First-principles data

Task: estimate the GFN1-xTB (tight binding) result for ordered InP0.6As0.2Sb0.2 (space group Cm, monoclinic) ((001) biaxial strain, ε = +0.75%).
Answer: volume 28.3 Å³ per atom

Task: estimate the AM05 result for TiZr2V (space group F-43m, cubic).
Answer: volume 18.4 Å³ per atom

Task: estimate the MACE-MPA-0 (machine-learned potential) result for AgGaSi5 (space group P4/mmm, tetragonal).
Answer: volume 17.3 Å³ per atom

Task: estimate the HSE06 result for Cs2KRbPt2C4 (space group Cm).
Answer: volume 27.7 Å³ per atom